Calculated properties

The (301) facet of In4BiTe2 in I4_1/amd was studied in r2SCAN+rVV10 (remark: perhaps lowered by a distortion), where its specific surface energy equals 0.38 J/m^2.

The (110) facet of LiCuSe in F-43m was studied in r²SCAN, where its specific surface energy equals 0.39 J/m^2.

Within r²SCAN, the (101) facet of Ca2BiMnTe4 in Imma is found to have a specific surface energy of 0.29 J/m^2.

Within r²SCAN, the (110) surface of GeSi3C4 in P-4m2 is found to have a specific surface energy of 3.06 J/m^2.